At the LDA on r2SCAN geometries level, the T2 (I3) stacking fault on (0001) in Sc (scandium) (P63/mmc) (remark: not checked against measurements) shows a fault energy of 135 mJ/m².
At the RPBE on r2SCAN geometries level, the (110) antiphase boundary in RhAl (rhodium aluminide) (Pm-3m) (displacement vector 1/2[1-11], after lateral displacement from the ideal structure) (remark: the same calculation in r2SCAN missed its lab check) shows a fault energy of 592 mJ/m².
At the DFT-r2SCAN level, the double-layer Shockley stacking fault (6,2) on the (0001) basal plane of SiC (carborundum) (P63mc) (4H polytype, Zhdanov symbol read towards the Si-terminated face, in-plane biaxial strain of +2% (tensile)) (remark: not checked against measurements) shows a fault energy of -22.7 mJ/m².
At the LDA on r2SCAN geometries level, the antiphase boundary on (110) in ZnS (F-43m) (after sliding sideways from the ideal structure, with 2×10²⁰ free electrons per cm³) (remark: not checked against measurements) shows a fault energy of 2325 mJ/m².